First-principles data

Calculations on SrHgSi [P63/mmc] (+2.4% uniaxial strain along [0001]) with SOGGA (remark: doubtful: the k-mesh, or the interpolation on it, may be too coarse) yield an axial stress under uniaxial loading (tensile positive) of 0.963 GPa. With EV93, we obtain for BaSr2Pb3Se4S2 [C2] a m_h* (harmonic average over directions) of 0.406 m0. Calculations on tetragonal SrAl2Te4 [I422] (keeping the CaAl2Te4 lattice) with HSE06 hybrid DFT yield a computed bandgap of 2.17 eV. With DFT-LDA, we obtain for trigonal Sc2HfIr2 [P-3m1] a computed bandgap of 0.00 eV.